DFT results

We ran PBEsol on Pb substituting for Ta (next to 6 C) in TaNbCN (space group P3m1) (1 in 12) and found that its substitution energy is 8.49 eV. We ran PBEsol on a film, in (001) orientation, of ordered ScTa0.5Nb0.5Ge (about 15 Å thick, with Hf for the outermost Sc) and found that its avg. NN distance rNN is 2.762 Å, its vertical distance between the top and bottom atoms is 12.06 Å and its substituent–host NN distance in the slab is 2.760 Å. We ran r²SCAN+rVV10 on a neutral Nb-on-Ta antisite (next to 12 Co and 4 Ta) in tetragonal ordered Ta0.75Nb0.25Co2 (space group No. 115) (24-atom cell) and found that its density of electronic states g(E) within roughly 0.4 eV on either side of the Fermi level is 1.004 states/eV per atom, its spin polarization around the Fermi energy is 2.79 %, its total spin moment ms of the cell is 25.58 Bohr magnetons and its highest spin magnetic moment among all atomic sites is 1.537 Bohr magnetons. When orthorhombic TlFeBr3 (space group No. 62) is calculated with LDA, the density of electronic states g(E) within roughly 0.4 eV on either side of the Fermi level is 0.812 states/eV per atom, the spin polarization around the Fermi energy is -99.99 % and the highest spin magnetic moment among all atomic sites is 3.326 Bohr magnetons. We ran HSE06 on a Pt-for-Ni substitution in orthorhombic CoNi2Cu3Al6 (space group No. 65) (1 in 4) and found that its density of electronic states g(E) within roughly 0.4 eV on either side of the Fermi level is 0.190 states/eV per atom and its spin polarization around the Fermi energy is -12.72 %. We ran optB86b-vdW on the tetragonal CoAlGe(100) surface (space group No. 129) (11.7 Å film) (remark: doubtful: the differences between the cells may be largely numerical noise or rounding) and found that its work function is 4.86 eV. We ran r2SCAN on the monoclinic MgY2Te4(001) surface (space group No. 12) (13.1 Å film) and found that its specific surface energy is 1.04 J/m^2. We ran PBEsol on a W-for-As substitution in cubic silver arsenate (space group No. 218) (1 in 4) and found that its density of electronic states g(E) within roughly 0.4 eV on either side of the Fermi level is 0.053 states/eV per atom. When the neutral H interstitial in tetragonal YIr4Ge6 (space group No. 121) (33-atom cell) is calculated with r2SCAN, the largest atomic shift in the host crystal is 0.271 Å. We ran PBEsol on the trigonal Ni2CuIn2(10-10) surface (space group No. 164) (10.7 Å film) and found that its work function is 4.36 eV. When rhombohedral HfSeH2 (space group No. 166) is calculated with rVV10, the effective mass of electrons is 0.47 m₀. We ran PBEsol on tetragonal Ag4Sn (space group No. 87) and found that its lowest ω_opt(Γ) (< 0 if imaginary) is 80.70 cm^-1. We ran PET-OMat-S (machine-learned potential) on tetragonal NiCuTe (space group No. 129) and found that its lowest ω_opt(Γ) (< 0 if imaginary) is 64.89 cm^-1. We ran PBEsol on a neutral Ir-on-vanadium antisite (site 2 of 2) in hexagonal V2Ru3Ir3 (space group No. 187) (24-atom cell) and found that its density of electronic states g(E) within roughly 0.4 eV on either side of the Fermi level is 0.805 states/eV per atom. We ran r²SCAN-L on a Cu-for-Rh substitution in A15 Cr3Rh (space group No. 223) (1 in 8) (remark: doubtful: it includes the strain energy of another functional's geometry) and found that its substitution energy is 0.44 eV. We ran HSEsol on an atomically thin sheet of rhombohedral As2SSe2 (space group No. 166) (3 layers) and found that its calculated min. direct gap is 1.037 eV. When orthorhombic Sr2Mg5Ag5 (space group No. 47) is calculated with PBEsol, the average volume per atom is 22.8 Å3/atom. When the (11-20) surface of LaZrNi2Ge2 (space group P-3m1) (8.3 Å film) is calculated with rev-vdW-DF2, the work function is 4.11 eV. When the tetragonal ScHfSn(100) surface (space group No. 129) (6.3 Å film) is calculated with HISS, the calculated E_gap is 0.00 eV. We ran HSE06+D3(BJ) on monoclinic ordered BiInTe2.5S0.5 (space group No. 6) and found that its directionally averaged hole effective mass (harmonic mean) is 0.448 m₀. When the tetragonal TiTaSi(101) surface (space group No. 129) (9.6 Å film) is calculated with r2SCAN, the specific surface energy is 2.85 J/m^2. When the orthorhombic HfZr2(001) surface (space group No. 63) (10.1 Å film) is calculated with r2SCAN, the density of electronic states g(E) within roughly 0.2 eV on either side of the Fermi level is 1.349 states/eV per atom. When monoclinic Pb4Cd3Te3Se4 (space group No. 8) is calculated with r2SCAN, the effective mass of electrons is 0.28 m₀. When the (110) surface of LiAlTe2 (space group I-42d) (11.2 Å film) is calculated with HSE06, the VBM depth below vacuum is 6.25 eV.